C16H14N2O [P-1, No. 2] / r²SCAN+rVV10 shifted to the HSE06 gap / optical absorption edge at 1 μm⁻¹ (direct transitions only) 3.94 eV / calculated energy difference ΔE (absorption onset minus band gap) 0.00 eV / optical absorption edge at 10 μm⁻¹ (direct transitions only) 3.99 eV / direct absorption coefficient at 589 nm 0.00 per μm / limiting efficiency of a 0.5-micrometre-thick solar cell based on the direct absorption spectrum 0.1 %
NiB2S4O16 [C2/c, No. 15] / r²SCAN+U shifted to the HSE06 gap / optical absorption edge at 1 μm⁻¹ (direct transitions only) 5.92 eV / calculated energy difference ΔE (absorption onset minus band gap) 0.21 eV / optical absorption edge at 10 μm⁻¹ (direct transitions only) 9.73 eV / direct absorption coefficient at 589 nm 0.00 per μm / limiting efficiency of a 0.5-micrometre-thick solar cell based on the direct absorption spectrum 0.0 %
Na2ReF7 [C2/c, No. 15] / r²SCAN shifted to the HSE06 gap / optical absorption edge at 1 μm⁻¹ (direct transitions only) 3.73 eV / calculated energy difference ΔE (absorption onset minus band gap) 0.05 eV / optical absorption edge at 10 μm⁻¹ (direct transitions only) 7.14 eV / direct absorption coefficient at 589 nm 0.00 per μm / limiting efficiency of a 0.5-micrometre-thick solar cell based on the direct absorption spectrum 0.3 %
K2BiWO4(PO4) [Ibca, No. 73] / r²SCAN shifted to the HSE06 gap / optical absorption edge at 1 μm⁻¹ (direct transitions only) 5.47 eV / calculated energy difference ΔE (absorption onset minus band gap) 0.13 eV / optical absorption edge at 10 μm⁻¹ (direct transitions only) 5.60 eV / direct absorption coefficient at 589 nm 0.00 per μm / limiting efficiency of a 0.5-micrometre-thick solar cell based on the direct absorption spectrum 0.0 %
Sr2EuSbO6 [R-3, No. 148] / r²SCAN shifted to the HSE06 gap / optical absorption edge at 1 μm⁻¹ (direct transitions only) 3.86 eV / calculated energy difference ΔE (absorption onset minus band gap) 0.22 eV / optical absorption edge at 10 μm⁻¹ (direct transitions only) 4.07 eV / direct absorption coefficient at 589 nm 0.00 per μm / limiting efficiency of a 0.5-micrometre-thick solar cell based on the direct absorption spectrum 0.2 %
RbCaUCl6 [P-31c, No. 163] / r²SCAN+U shifted to the HSE06 gap / optical absorption edge at 1 μm⁻¹ (direct transitions only) 3.37 eV / calculated energy difference ΔE (absorption onset minus band gap) 0.00 eV / optical absorption edge at 10 μm⁻¹ (direct transitions only) 3.71 eV / direct absorption coefficient at 589 nm 0.00 per μm / limiting efficiency of a 0.5-micrometre-thick solar cell based on the direct absorption spectrum 1.5 %
beryllium telluride [R-3m, No. 166] / r²SCAN+rVV10 shifted to the HSE06 gap / optical absorption edge at 1 μm⁻¹ (direct transitions only) 3.99 eV / calculated energy difference ΔE (absorption onset minus band gap) 1.35 eV / optical absorption edge at 10 μm⁻¹ (direct transitions only) 4.36 eV / direct absorption coefficient at 589 nm 0.00 per μm / limiting efficiency of a 0.5-micrometre-thick solar cell based on the direct absorption spectrum 0.3 %
TlNpVBr6 [P-31c, No. 163] / r²SCAN+U+rVV10 shifted to the HSE06 gap / optical absorption edge at 1 μm⁻¹ (direct transitions only) 4.26 eV / calculated energy difference ΔE (absorption onset minus band gap) 0.59 eV / optical absorption edge at 10 μm⁻¹ (direct transitions only) 4.82 eV / direct absorption coefficient at 589 nm 0.00 per μm / limiting efficiency of a 0.5-micrometre-thick solar cell based on the direct absorption spectrum 0.2 %
calcium molybdate [C2/m, No. 12] / r²SCAN shifted to the HSE06 gap / optical absorption edge at 1 μm⁻¹ (direct transitions only) 5.76 eV / calculated energy difference ΔE (absorption onset minus band gap) 0.24 eV / optical absorption edge at 10 μm⁻¹ (direct transitions only) 5.87 eV / direct absorption coefficient at 589 nm 0.00 per μm / limiting efficiency of a 0.5-micrometre-thick solar cell based on the direct absorption spectrum 0.0 %
C5H10N10O2 [P-1] / r²SCAN+rVV10 shifted to the HSE06 gap / optical absorption edge at 1 μm⁻¹ (direct transitions only) 4.66 eV / calculated energy difference ΔE (absorption onset minus band gap) 0.08 eV / optical absorption edge at 10 μm⁻¹ (direct transitions only) 4.85 eV / direct absorption coefficient at 589 nm 0.00 per μm / limiting efficiency of a 0.5-micrometre-thick solar cell based on the direct absorption spectrum 0.0 %
NaMg2TcN4 [Pmn2_1, No. 31] / r²SCAN shifted to the HSE06 gap / optical absorption edge at 1 μm⁻¹ (direct transitions only) 3.09 eV / calculated energy difference ΔE (absorption onset minus band gap) 0.01 eV / optical absorption edge at 10 μm⁻¹ (direct transitions only) 3.27 eV / direct absorption coefficient at 589 nm 0.00 per μm / limiting efficiency of a 0.5-micrometre-thick solar cell based on the direct absorption spectrum 3.5 %
MgPtNpO6 [P-31c] / r²SCAN shifted to the HSE06 gap / optical absorption edge at 1 μm⁻¹ (direct transitions only) 3.40 eV / calculated energy difference ΔE (absorption onset minus band gap) 0.29 eV / optical absorption edge at 10 μm⁻¹ (direct transitions only) 3.52 eV / direct absorption coefficient at 589 nm 0.00 per μm / limiting efficiency of a 0.5-micrometre-thick solar cell based on the direct absorption spectrum 1.7 %
Na2Mn2Si2O7 [P2_1/c, No. 14] / r²SCAN+U shifted to the HSE06 gap / optical absorption edge at 1 μm⁻¹ (direct transitions only) 4.82 eV / calculated energy difference ΔE (absorption onset minus band gap) 0.93 eV / optical absorption edge at 10 μm⁻¹ (direct transitions only) 6.61 eV / direct absorption coefficient at 589 nm 0.00 per μm / limiting efficiency of a 0.5-micrometre-thick solar cell based on the direct absorption spectrum 0.0 %
YHBrCl [P-6m2, No. 187] / r²SCAN+rVV10 shifted to the HSE06 gap / optical absorption edge at 1 μm⁻¹ (direct transitions only) 4.92 eV / calculated energy difference ΔE (absorption onset minus band gap) 0.03 eV / optical absorption edge at 10 μm⁻¹ (direct transitions only) 5.03 eV / direct absorption coefficient at 589 nm 0.00 per μm / limiting efficiency of a 0.5-micrometre-thick solar cell based on the direct absorption spectrum 0.0 %
C14H12N2O2 [Pc, No. 7] / r²SCAN+rVV10 shifted to the HSE06 gap / optical absorption edge at 1 μm⁻¹ (direct transitions only) 3.20 eV / calculated energy difference ΔE (absorption onset minus band gap) 0.26 eV / optical absorption edge at 10 μm⁻¹ (direct transitions only) 3.20 eV / direct absorption coefficient at 589 nm 0.00 per μm / limiting efficiency of a 0.5-micrometre-thick solar cell based on the direct absorption spectrum 2.5 %
C7H4Ag2O6S [P-1, No. 2] / r²SCAN+rVV10 shifted to the HSE06 gap / optical absorption edge at 1 μm⁻¹ (direct transitions only) 4.24 eV / calculated energy difference ΔE (absorption onset minus band gap) 0.13 eV / optical absorption edge at 10 μm⁻¹ (direct transitions only) 4.56 eV / direct absorption coefficient at 589 nm 0.00 per μm / limiting efficiency of a 0.5-micrometre-thick solar cell based on the direct absorption spectrum 0.0 %
CuCoP2O7 [P1, No. 1] / r²SCAN+U shifted to the HSE06 gap / optical absorption edge at 1 μm⁻¹ (direct transitions only) 3.12 eV / calculated energy difference ΔE (absorption onset minus band gap) 0.03 eV / optical absorption edge at 10 μm⁻¹ (direct transitions only) 3.68 eV / direct absorption coefficient at 589 nm 0.00 per μm / limiting efficiency of a 0.5-micrometre-thick solar cell based on the direct absorption spectrum 3.2 %
Li3Sc2VO6 [P-1] / r²SCAN+U shifted to the HSE06 gap / optical absorption edge at 1 μm⁻¹ (direct transitions only) 4.21 eV / calculated energy difference ΔE (absorption onset minus band gap) 1.29 eV / optical absorption edge at 10 μm⁻¹ (direct transitions only) 5.54 eV / direct absorption coefficient at 589 nm 0.00 per μm / limiting efficiency of a 0.5-micrometre-thick solar cell based on the direct absorption spectrum 0.6 %
RbIBrF [R3m, No. 160] / r²SCAN+rVV10 shifted to the HSE06 gap / optical absorption edge at 1 μm⁻¹ (direct transitions only) 3.71 eV / calculated energy difference ΔE (absorption onset minus band gap) 0.77 eV / optical absorption edge at 10 μm⁻¹ (direct transitions only) 5.12 eV / direct absorption coefficient at 589 nm 0.00 per μm / limiting efficiency of a 0.5-micrometre-thick solar cell based on the direct absorption spectrum 2.1 %
Mg3FeAl8Si10O36 [C2, No. 5] / r²SCAN+U shifted to the HSE06 gap / optical absorption edge at 1 μm⁻¹ (direct transitions only) 6.31 eV / calculated energy difference ΔE (absorption onset minus band gap) 2.08 eV / optical absorption edge at 10 μm⁻¹ (direct transitions only) 8.07 eV / direct absorption coefficient at 589 nm 0.00 per μm / limiting efficiency of a 0.5-micrometre-thick solar cell based on the direct absorption spectrum 0.0 %
KSrVO4 [P212121] / r²SCAN shifted to the HSE06 gap / optical absorption edge at 1 μm⁻¹ (direct transitions only) 5.52 eV / calculated energy difference ΔE (absorption onset minus band gap) 0.01 eV / optical absorption edge at 10 μm⁻¹ (direct transitions only) 5.65 eV / direct absorption coefficient at 589 nm 0.00 per μm / limiting efficiency of a 0.5-micrometre-thick solar cell based on the direct absorption spectrum 0.0 %
yttrium chromate(VI) [P-1, No. 2] / r²SCAN shifted to the HSE06 gap / optical absorption edge at 1 μm⁻¹ (direct transitions only) 3.48 eV / calculated energy difference ΔE (absorption onset minus band gap) 0.18 eV / optical absorption edge at 10 μm⁻¹ (direct transitions only) 3.80 eV / direct absorption coefficient at 589 nm 0.00 per μm / limiting efficiency of a 0.5-micrometre-thick solar cell based on the direct absorption spectrum 1.3 %
ReSbO6 [P2_1/m, No. 11] / r²SCAN shifted to the HSE06 gap / optical absorption edge at 1 μm⁻¹ (direct transitions only) 3.08 eV / calculated energy difference ΔE (absorption onset minus band gap) 0.13 eV / optical absorption edge at 10 μm⁻¹ (direct transitions only) 3.48 eV / direct absorption coefficient at 589 nm 0.00 per μm / limiting efficiency of a 0.5-micrometre-thick solar cell based on the direct absorption spectrum 3.6 %
C17H17NO4Zn [C2] / r²SCAN+rVV10 shifted to the HSE06 gap / optical absorption edge at 1 μm⁻¹ (direct transitions only) 5.54 eV / calculated energy difference ΔE (absorption onset minus band gap) 0.39 eV / optical absorption edge at 10 μm⁻¹ (direct transitions only) 5.92 eV / direct absorption coefficient at 589 nm 0.00 per μm / limiting efficiency of a 0.5-micrometre-thick solar cell based on the direct absorption spectrum 0.0 %
MgSiS3 [P21/m] / r²SCAN+rVV10 shifted to the HSE06 gap / optical absorption edge at 1 μm⁻¹ (direct transitions only) 3.31 eV / calculated energy difference ΔE (absorption onset minus band gap) 0.31 eV / optical absorption edge at 10 μm⁻¹ (direct transitions only) 4.78 eV / direct absorption coefficient at 589 nm 0.00 per μm / limiting efficiency of a 0.5-micrometre-thick solar cell based on the direct absorption spectrum 1.7 %
rubidium tellurite [C2/m, No. 12] / r²SCAN shifted to the HSE06 gap / optical absorption edge at 1 μm⁻¹ (direct transitions only) 4.93 eV / calculated energy difference ΔE (absorption onset minus band gap) 0.15 eV / optical absorption edge at 10 μm⁻¹ (direct transitions only) 4.99 eV / direct absorption coefficient at 589 nm 0.00 per μm / limiting efficiency of a 0.5-micrometre-thick solar cell based on the direct absorption spectrum 0.0 %
CeBrCl2 [P2_1/m, No. 11] / r²SCAN+U shifted to the HSE06 gap / optical absorption edge at 1 μm⁻¹ (direct transitions only) 4.66 eV / calculated energy difference ΔE (absorption onset minus band gap) 0.04 eV / optical absorption edge at 10 μm⁻¹ (direct transitions only) 6.46 eV / direct absorption coefficient at 589 nm 0.00 per μm / limiting efficiency of a 0.5-micrometre-thick solar cell based on the direct absorption spectrum 0.0 %
RbLi2(NH2)3 [Cmcm, No. 63] / r²SCAN+rVV10 shifted to the HSE06 gap / optical absorption edge at 1 μm⁻¹ (direct transitions only) 3.54 eV / calculated energy difference ΔE (absorption onset minus band gap) 0.02 eV / optical absorption edge at 10 μm⁻¹ (direct transitions only) 5.92 eV / direct absorption coefficient at 589 nm 0.00 per μm / limiting efficiency of a 0.5-micrometre-thick solar cell based on the direct absorption spectrum 1.1 %
CsEr5S8 [C2/m, No. 12] / r²SCAN+rVV10 shifted to the HSE06 gap (remark: 4f levels left out) / optical absorption edge at 1 μm⁻¹ (direct transitions only) 3.32 eV / calculated energy difference ΔE (absorption onset minus band gap) 0.31 eV / optical absorption edge at 10 μm⁻¹ (direct transitions only) 3.85 eV / direct absorption coefficient at 589 nm 0.00 per μm / limiting efficiency of a 0.5-micrometre-thick solar cell based on the direct absorption spectrum 1.8 %
Na2LiAuSe2 [Ibam, No. 72] / r²SCAN shifted to the HSE06 gap / optical absorption edge at 1 μm⁻¹ (direct transitions only) 3.65 eV / calculated energy difference ΔE (absorption onset minus band gap) 0.61 eV / optical absorption edge at 10 μm⁻¹ (direct transitions only) 3.82 eV / direct absorption coefficient at 589 nm 0.00 per μm / limiting efficiency of a 0.5-micrometre-thick solar cell based on the direct absorption spectrum 0.7 %
K2ZnHfO4 [I-4, No. 82] / r²SCAN shifted to the HSE06 gap / optical absorption edge at 1 μm⁻¹ (direct transitions only) 5.51 eV / calculated energy difference ΔE (absorption onset minus band gap) 0.82 eV / optical absorption edge at 10 μm⁻¹ (direct transitions only) 6.36 eV / direct absorption coefficient at 589 nm 0.00 per μm / limiting efficiency of a 0.5-micrometre-thick solar cell based on the direct absorption spectrum 0.0 %
InVO(PO4) [P-1, No. 2] / r²SCAN+U shifted to the HSE06 gap / optical absorption edge at 1 μm⁻¹ (direct transitions only) 3.05 eV / calculated energy difference ΔE (absorption onset minus band gap) 0.10 eV / optical absorption edge at 10 μm⁻¹ (direct transitions only) 3.11 eV / direct absorption coefficient at 589 nm 0.00 per μm / limiting efficiency of a 0.5-micrometre-thick solar cell based on the direct absorption spectrum 2.9 %